Calculated properties

Crystal; System; Theory; E_strained − E_unstrained [meV atom⁻¹]; Mean in-plane stress σ∥ (positive = tensile) [GPa]
kesterite-type CZGeS; +1.5% biaxial strain in the (110) plane; MACE-MPA-0+D3(BJ) (machine-learned potential); 3.658; 2.109